amorphous SiO2 with 4.1 OH per nm², butanal adsorbed, 1.45 nm² cell, gas at 10 Pa; transition-state theory on ωB97M-V//r²SCAN+rVV10 (remark: not checked against measurements; one patch of a glass that a learned potential made; the slab has a lower form); log10 of the equilibrium fractional coverage by the intact molecule at 250 °C, ignoring reactions -3.1
bare Mo(110), H2O adsorbed on a full inhibitor layer of trimethoxy(propyl)silane (bound by Si(nPr)(OMe)3 → SiC5H13O2* + CH2O* + ½ H2; 2.0 per nm²), 1.54 nm² cell, gas at 10 Pa; transition-state theory on rev-vdW-DF2//r²SCAN+rVV10 (remark: r2SCAN+rVV10 missed its lab check on layers' densities and losses); log10 of the equilibrium fractional coverage by the intact molecule at 250 °C, ignoring reactions -8.3
bare W(110) slab, tetrakis(dimethylamido)hafnium adsorbed on a full inhibitor layer of (diethylamino)trimethylsilane (bound by SiMe3(NEt2) → SiC7H18N* + ½ H2; 2.0 per nm²), 1.48 nm² cell, gas at 10 Pa; transition-state theory on optB88-vdW//r²SCAN+rVV10 (remark: not checked against measurements; its electronic state is in doubt; with estimated vibrations); log10 of the equilibrium fractional coverage by the intact molecule at 250 °C, ignoring reactions -6.2
amorphous Si3N4 surface with 4.3 NH2 nm⁻² and 4.3 NH nm⁻², Mo(CO)6 adsorbed on a full inhibitor layer of acetic acid (bound by AcOH + NH2* → C2H3O2* + NH3; 4.3 per nm²), less one molecule per cell,, 1.16 nm² cell, gas at 10 Pa; transition-state theory on r²SCAN+rVV10 (remark: not checked against measurements; one patch of a glass that a learned potential made; the slab has a lower form; with estimated vibrations); log10 of the equilibrium fractional coverage by the intact molecule at 250 °C, ignoring reactions -7.3
clean TiN(100), tetrakis(dimethylamido)hafnium adsorbed on a full inhibitor layer of acetic acid (bound by AcOH → C2H3O2* + ½ H2; 5.6 per nm²), 1.78 nm² cell, gas at 10 Pa; transition-state theory on rev-vdW-DF2//r²SCAN+rVV10 (remark: not checked against measurements; its electronic state is in doubt; with estimated vibrations); log10 of the equilibrium fractional coverage by the intact molecule at 250 °C, ignoring reactions -12.0
bare Ru(0001), dichlorobis(cyclopentadienyl)hafnium adsorbed on a full inhibitor layer of bis(dimethylamino)dimethylsilane (bound by SiMe2(NMe2)2 → SiC6H17N2* + ½ H2; 1.9 per nm²), less one molecule per cell,, 1.57 nm² cell, gas at 10 Pa; transition-state theory on rev-vdW-DF2//r²SCAN+rVV10 (remark: not checked against measurements; with estimated vibrations); log10 of the equilibrium fractional coverage by the intact molecule at 250 °C, ignoring reactions -4.6
amorphous Al2O3 surface bearing 7.2 OH groups per nm², 1,2,4-triazole adsorbed, 1.11 nm² cell, gas at 10 Pa; transition-state theory on HSE06-D3(BJ)//r²SCAN+rVV10 (remark: not checked against measurements; includes a surface proton's move; one patch of a glass that a learned potential made; the slab has a lower form); log10 of the equilibrium fractional coverage by the intact molecule at 250 °C, ignoring reactions -0.1
silicon (100) surface, 2×1 dimer reconstruction, with one hydrogen atom on each dimer atom, BCl3 adsorbed, 1.18 nm² cell, gas at 10 Pa; transition-state theory on ωB97M-V//r²SCAN+rVV10 (remark: not checked against measurements); log10 of the equilibrium fractional coverage by the intact molecule at 250 °C, ignoring reactions -8.9